Simulation summary

Crystal	Space group	System	Theory	Remark	Core-level C 1s binding-energy shift (relative to C on O's site at charge -2) [eV]
HfZrO4	Pc	C on O's site next to Y on Hf's site, polar orthorhombic phase, Hf and Zr in alternate (001) planes, charge +1, on the O site with 2 Zr at 2.04 to 2.16 Å and 1 Hf at 2.13 Å, atom: C with 2 O at 1.51 Å and 2 Zr at 2.12 to 2.24 Å, part of the defect	HSE06 ΔSCF on r²SCAN geometries	such values missed their lab check	5.30